| crystal | case | theory | remark | result |
|---|---|---|---|---|
| Mo(HBr)(NH2)Br3(ads) on β-Mo2N(001) (Mo/N-term.) | - | rev-vdW-DF2 | some starts fell apart, so it may be short-lived | nearest-neighbor distance from adsorbate Mo to surface Mo 2.88 angstrom; shortest Br-Mo distance (adsorbate Br, surface Mo) 2.61 angstrom; shortest N-Mo distance (adsorbate N, surface Mo) 2.13 angstrom; max. Mo-Br bond length (adsorbate) 2.86 angstrom; Br–H bond length in the adsorbate 1.45 angstrom; Mo–N bond length in the adsorbate 2.10 angstrom |
| MoOBr2 adsorbed on Mo(110) precovered with 8.0 O per nm² | 1.12 nm² cell | rev-vdW-DF2 | - | nearest-neighbor distance from adsorbate Mo to surface Mo 2.55 angstrom; shortest Br-Mo distance (adsorbate Br, surface Mo) 2.72 angstrom; shortest O-Mo distance (adsorbate O, surface Mo) 2.02 angstrom; max. Mo-Br bond length (adsorbate) 2.78 angstrom; Mo–O bond length in the adsorbate 1.82 angstrom |